We ran r2SCAN+rVV10 on Lu5KS8 (space group C2/m, No. 12) and found that its energy offset between the first and second valence bands is 0.00 eV. We ran r2SCAN+rVV10 on Cu3Fr3As2 (space group R-3m, No. 166) and found that its formation energy relative to the convex hull is 17 meV/atom, its mass per unit volume is 6.77 g/cm³ and its formation enthalpy with spin-orbit coupling is -0.320 eV atom⁻¹. We ran r2SCAN meta-GGA on CoEr3Si3 (space group C2/m, No. 12) and found that its Er 5d partial density of states at the Fermi level per eV per Er atom is 0.77, its Co 3d partial density of states at the Fermi level per eV per Co atom is 0.64 and its Si 3p partial density of states at the Fermi level per eV per Si atom is 0.22. When C22H24La2O16 (space group P-1, No. 2) is calculated with r2SCAN+rVV10, the density-of-states mass m_d* for holes is 8.5 mₑ, the N_v at 300 K is 6.2e+20 per cm³ and the energy offset between the first and second valence bands is 0.11 eV. When GaAtBr (space group P1, No. 1) is calculated with r2SCAN+rVV10, the formation energy relative to the convex hull is 14 meV/atom, the mass per unit volume is 5.12 g/cm³ and the formation enthalpy with spin-orbit coupling is -0.514 eV atom⁻¹. When Ga4V3Hf2 (space group P21/c, No. 14) is calculated with r2SCAN meta-GGA, the Hf-site V_zz is -6.00 ×10²¹ V/m², the (V_xx − V_yy)/V_zz at the Hf site is 0.60, the size of the Hf NMR quadrupolar coupling C_Q is 489 MHz and the frequency of the uppermost Hf NQR line is 101 MHz. We ran r2SCAN meta-GGA on AgPd14Sb (space group P4/mmm, No. 123) and found that its interband contribution to ε_2 at 0.5 eV is 136, its interband contribution to ε_2 at 0.75 eV is 73, its interband contribution to ε_2 at 1 eV is 47, its interband contribution to ε_2 at 1.25 eV is 36, its interband contribution to ε_2 at 1.5 eV is 28 and its interband contribution to ε_2 at 2 eV is 19. When Ag2Ta2O7 (space group Fd-3m) is calculated with r2SCAN meta-GGA, the interband contribution to ε_2 at 3 eV is 1.0 and the interband contribution to ε_2 at 5 eV is 6.8. When Ir2VGa (space group I4/mmm) is calculated with r2SCAN meta-GGA, the interband contribution to ε_2 at 3 eV is 32 and the interband contribution to ε_2 at 5 eV is 9.8. When C22H16O2 (space group Pc) is calculated with r2SCAN+rVV10, the enthalpy of formation is -0.1 eV atom⁻¹. We ran r2SCAN meta-GGA on TaAuAl2 (space group P4/mmm) and found that its ε_1 at 633 nm is 5.1 and its imaginary relative permittivity (2nk) at 633 nm is 15. We ran r2SCAN+U on PrCrTeO6 (space group P-31c) and found that its average spin moment per Cr atom including induced moments is 3 μ_B. We ran r2SCAN meta-GGA on InHf2Mg (space group P4/mmm, No. 123) and found that its elastic shear modulus is 48.4 GPa, its Young's modulus E is 123 GPa, its Poisson's ratio is 0.28, its mass per unit volume is 9.70 g/cm³, its K is 91.8 GPa and its universal elastic anisotropy (A_U) is 0.98. We ran r2SCAN meta-GGA on LaNiSb (space group P63/mmc) and found that its DOS(E_F) is 0.34 per eV per atom. When SnIn3La8 (space group Pmmn, No. 59) is calculated with r2SCAN meta-GGA, the μ_0M_s is 0.13 T and the P(E_F) is 42 %. We ran r2SCAN meta-GGA on Zn4Cu3Pd (space group P4/mmm, No. 123) and found that its ε_1 at 633 nm is -16 and its imaginary relative permittivity (2nk) at 633 nm is 2.4. We ran r2SCAN meta-GGA on Mo4W4Nb3 (space group C2/m, No. 12) and found that its enthalpy of formation is -0.1 eV atom⁻¹. We ran r2SCAN meta-GGA on RhGdNaH6 (space group F-43m, No. 216) and found that its Na-site V_zz is 0.00 ×10²¹ V/m², its H-site V_zz is 0.63 ×10²¹ V/m², its (V_xx − V_yy)/V_zz at the H site is 0.41, its size of the H NMR quadrupolar coupling C_Q is 0.044 MHz and its frequency of the uppermost H NQR line is 0.037 MHz. We ran r2SCAN meta-GGA on Y6PdSe3S2 (space group C2/m) and found that its Y 4d orbital occupancy per atom is 2.1, its Pd 4d orbital occupancy per atom is 9.2, its occupied Pd 4d band center relative to the Fermi level is -3.75 eV, its Se 4p orbital occupancy per atom is 4.6, its occupied Se 4p band center relative to the Fermi level is -4.90 eV and its S 3p orbital occupancy per atom is 4.6. We ran r2SCAN meta-GGA on Nb2PbRb2O7 (space group Imm2, No. 44) and found that its energy offset between the first and second valence bands is 0.36 eV. When CaO (space group P63/mmc, No. 194) is calculated with r2SCAN shifted to the HSE06 gap, the ordinary refractive index at 589 nm is 1.85 and the refractive index n_c at 589 nm is 1.86. Experiment gives CaO (Fm-3m) a refractive index of 1.837 (single crystal, at 589 nm, 298 K). Experiment gives CaO (cubic, Fm-3m) a refractive index of 1.837 (293 K). When RuVP2 (space group Pmc21, No. 26) is calculated with r2SCAN meta-GGA, the plasma energy ħω_p is 2.09 eV, the square root of the mean-square Fermi velocity is 2.31 ×10⁵ m/s, the ρλ is 28.1 ×10⁻¹⁶ Ω m², the minimum plasma energy ħω_p is 1.52 eV, the maximum plasma frequency is 2.56 eV and the resistivity × MFP along the best axis is 21.2 ×10⁻¹⁶ Ω m². When AlTe (space group P-3m1, No. 164) is calculated with r2SCAN+rVV10, the 11 component of the elastic stiffness tensor in Voigt notation is 75.7 GPa, the 12 component of the elastic stiffness tensor in Voigt notation is 19.4 GPa, the 13 component of the elastic stiffness tensor in Voigt notation is 10.0 GPa, the 33 component of the elastic stiffness tensor in Voigt notation is 24.5 GPa, the 44 component of the elastic stiffness tensor in Voigt notation is 7.8 GPa and the 14 component of the elastic stiffness tensor in Voigt notation is -4.2 GPa. When Ca3InN3 (space group P63/m) is calculated with r2SCAN meta-GGA, the B_0 is 80 GPa. We ran r2SCAN+rVV10 on ordered Mg0.5Cd0.5Te (space group R3m, No. 160) and found that its conduction-band density-of-states effective mass is 0.14 mₑ, its CB effective density of states at 300 K is 1.4e+18 per cm³, its energy separation to the next conduction band is 1.21 eV, its m_h* is 0.68 mₑ, its density-of-states mass m_d* for holes is 1.6 mₑ and its N_v at 300 K is 5.1e+19 per cm³. We ran r2SCAN meta-GGA on ZnAu5Li6 (space group C2/m, No. 12) and found that its CIELAB lightness L* is 90, its a* (CIELAB colour) is 1, its CIE b* is 4 and its C* (CIELAB color) is 4. We ran r2SCAN meta-GGA on GaMn2S4 (space group Fd-3m, No. 227) and found that its interband contribution to ε_2 at 0.5 eV is 23, its interband contribution to ε_2 at 0.75 eV is 10, its interband contribution to ε_2 at 1 eV is 3.4, its interband contribution to ε_2 at 1.25 eV is 1.9, its interband contribution to ε_2 at 1.5 eV is 5.3 and its interband contribution to ε_2 at 2 eV is 0.99. When Sc2Mn17C2 (space group C2/m) is calculated with r2SCAN meta-GGA, the enthalpy of formation is 0.0 eV atom⁻¹. When K2CaCdBi2 (space group Ibam) is calculated with HSE06 hybrid DFT, the calculated E_g is 1.0 eV. When C2H3F2NO (space group P21/c, No. 14) is calculated with r2SCAN+rVV10, the hole effective mass at 8 degrees from the direction perpendicular to the ab plane is 9.3 mₑ and the effective mass of holes in the b direction is 16 mₑ. We ran r2SCAN meta-GGA on Nd2AlGe6 (space group C2/m) and found that its Nd 5d partial density of states at the Fermi level per eV per Nd atom is 0.41, its Al 3p partial density of states at the Fermi level per eV per Al atom is 0.065, its Ge 4s partial density of states at the Fermi level per eV per Ge atom is 0.043 and its Ge 4p partial density of states at the Fermi level per eV per Ge atom is 0.15. We ran r2SCAN meta-GGA on ZnTlLiS2 (space group I-4m2, No. 119) and found that its enthalpy of formation is -0.9 eV atom⁻¹.